Simulation summary

- beta-Si3N4 (P63/m), Zn on Si's site, charge 0, spin 1, about Cs symmetry, nucleus: Si with 4 N at 1.72 to 1.73 Å, 4.1 Å from the atom with the most spin, mean of 2 alike: HSE (remark: the isotropic part lacks core polarization) ²⁹Si principal hyperfine coupling constant (smallest in magnitude) 13.3 MHz, ²⁹Si principal hyperfine coupling constant (intermediate in magnitude) 13.6 MHz, ²⁹Si HF tensor principal value Aii (largest in magnitude) 14.0 MHz
- diamond cubic silicon (Fd3̄m), Al–Ga complex (Al_Si–Ga_Si), charge -1, spin 1/2, about C3v symmetry, nucleus: Si with 3 Si at 2.34 to 2.35 Å and 1 Al at 2.41 Å, 4.04 Å from the atom with the most spin, mean of 3 alike: HSE (remark: the isotropic part lacks core polarization) ²⁹Si principal hyperfine coupling constant (smallest in magnitude) -6.65 MHz, ²⁹Si principal hyperfine coupling constant (intermediate in magnitude) -7.29 MHz, ²⁹Si HF tensor principal value Aii (largest in magnitude) -15.1 MHz
- 4H-silicon carbide (P6₃mc), P–vacancy complex (P_Si–V_Si), 4H polytype, charge -1, spin 1, on the hexagonal site of Si and the quasi-cubic site of Si, about Cs symmetry, nucleus: Si with 4 C at 1.82 to 1.90 Å, 1.82 Å from the atom with the most spin, mean of 2 alike: HSE (remark: the isotropic part lacks core polarization) ²⁹Si principal hyperfine coupling constant (smallest in magnitude) 14.0 MHz, ²⁹Si principal hyperfine coupling constant (intermediate in magnitude) 14.2 MHz, ²⁹Si HF tensor principal value Aii (largest in magnitude) 14.5 MHz
- low quartz (silica), Ge–O complex (Ge_Si–Oᵢ), charge +1, spin 1/2, about C1 symmetry, nucleus: Si with 4 O at 1.57 to 1.76 Å, 2.47 Å from the atom with the most spin: HSE (remark: the isotropic part lacks core polarization) ²⁹Si principal hyperfine coupling constant (smallest in magnitude) 6.63 MHz, ²⁹Si principal hyperfine coupling constant (intermediate in magnitude) 9.74 MHz, ²⁹Si HF tensor principal value Aii (largest in magnitude) 10.2 MHz